First-principles data

ScAg3As2O7N (Cm) (close pair) was studied in r²SCAN (remark: doubtful: the reference from which the result counts may be unsound), where its defect–defect interaction energy (negative if attractive) equals -0.556 eV. Within PBEsol, Ga7LiNb10 (Cm) (close pair) (remark: doubtful: the cells may differ in a second way, such as a distortion that only some of them made, so their differences needn't come from the stated change) is found to have a defect–defect interaction energy (negative if attractive) of -0.941 eV. Within PBEsol, As2Ga6In6N9P (P3m1) (middle pair) is found to have a defect–defect interaction energy (negative if attractive) of -0.329 eV. Hf2Nb16C15 (P1) (close pair) was studied in r2SCAN+rVV10+SOC (remark: doubtful: it includes the strain energy of another functional's geometry), where its defect–defect interaction energy (negative if attractive) equals 0.144 eV. Within mBEEF, Al27Cu2Ni16 (R3m) (far pair) (remark: doubtful: it includes the strain energy of another functional's geometry) is found to have a defect–defect interaction energy (negative if attractive) of -0.005 eV. Within r2SCAN+D3(BJ), Cd2Sn4Zn2O7N (P1) (far pair) (remark: doubtful: the reference from which the result counts may be unsound) is found to have a defect–defect interaction energy (negative if attractive) of 0.015 eV. Within r²SCAN, a sheet of Ta3Mo3S5NSe6 (close pair) (remark: doubtful: the reference from which the result counts may be unsound) is found to have a defect–defect interaction energy (negative if attractive) of -0.768 eV. Within PBEsol, Ca2Hf2Ge2O9Cl (P1) (far pair) (remark: doubtful: the cells may differ in a second way, such as a distortion that only some of them made, so their differences needn't come from the stated change) is found to have a defect–defect interaction energy (negative if attractive) of -1.960 eV. Be2Cu4Sn2PS7 (Cm) (far pair) was studied in PET-MAD-S 1.6 (machine-learned potential), where its defect–defect interaction energy (negative if attractive) equals 0.030 eV. Within PET-OMat-S (machine-learned potential), Zr7TaHg8 (C2/m) (far pair) (remark: doubtful: the cell, or its vacuum, may be too small for this result) is found to have a defect–defect interaction energy (negative if attractive) of -0.039 eV. Within PBEsol, Hf3Zr13W2P18 (C2) (far pair) (remark: doubtful: the cell, or its vacuum, may be too small for this result) is found to have a defect–defect interaction energy (negative if attractive) of 0.205 eV. Within PBEsol, Al5As2Sb4Si (Cm) (far pair) (remark: doubtful: the reference from which the result counts may be unsound) is found to have a defect–defect interaction energy (negative if attractive) of -0.058 eV. CdHf5Si4 (Imma) (far pair) was studied in SCAN+rVV10 (remark: doubtful: it includes the strain energy of another functional's geometry), where its defect–defect interaction energy (negative if attractive) equals 0.466 eV. Ti12Al4C7P (P-3m1) (middle pair) was studied in r²SCAN (remark: doubtful), where its defect–defect interaction energy (negative if attractive) equals 0.309 eV. Within HSE06, MoSe8Ti5 (P-1) (close pair) (remark: doubtful: it includes the strain energy of another functional's geometry) is found to have a defect–defect interaction energy (negative if attractive) of 0.062 eV. Cd2N27Sc25 (I4/mmm) (middle pair) was studied in r2SCAN+rVV10 (remark: doubtful: it includes the strain energy of another functional's geometry), where its defect–defect interaction energy (negative if attractive) equals 0.086 eV. Within rev-vdW-DF2, Ca4LaSTe7Y3 (Cm) (far pair) (remark: doubtful: it includes the strain energy of another functional's geometry) is found to have a defect–defect interaction energy (negative if attractive) of 0.065 eV. Fe25Ir2 (Immm) (close pair) was studied in r²SCAN (remark: doubtful: it includes the strain energy of another functional's geometry), where its defect–defect interaction energy (negative if attractive) equals 0.110 eV. Ta2Mo2SSe6I (Cm) (middle pair) was studied in HSE03 (remark: doubtful: it includes the strain energy of another functional's geometry), where its defect–defect interaction energy (negative if attractive) equals 0.188 eV. Within r²SCAN, BiHg7O8 (P1) (middle pair) (remark: doubtful: it includes the strain energy of another functional's geometry) is found to have a defect–defect interaction energy (negative if attractive) of -0.716 eV. Within PBEsol, Li6Nb2PO6 (P1) (middle pair) (remark: doubtful) is found to have a defect–defect interaction energy (negative if attractive) of -0.335 eV. Within HSE06, Ga19Pb2N9P12 (P1) (close pair) (remark: doubtful: it includes the strain energy of another functional's geometry) is found to have a defect–defect interaction energy (negative if attractive) of -2.951 eV. Within HSE06, PPt2Se15Sn4Ta2 (Cm) (close pair) (remark: doubtful: it includes the strain energy of another functional's geometry) is found to have a defect–defect interaction energy (negative if attractive) of -0.204 eV. CoRh7Al8 (Fd-3m) (far pair) was studied in HISS (remark: doubtful: it includes the strain energy of another functional's geometry), where its defect–defect interaction energy (negative if attractive) equals 0.002 eV.